DFT results

Cr-substituted Rh(111) with 25% Cr in the first atomic layer by GGA-PBEsol (remark: the added element's arrangement is assumed) → d-band centroid of outermost-layer Cr measured from the Fermi level -0.08 eV, d-band centroid of outermost-layer Rh measured from the Fermi level -1.85 eV
Cr-substituted W(110) with 25% Cr in the first atomic layer by GGA-PBEsol (remark: the added element's arrangement is assumed) → d-band centroid of outermost-layer Cr measured from the Fermi level -0.05 eV, d-band centroid of outermost-layer W measured from the Fermi level 0.00 eV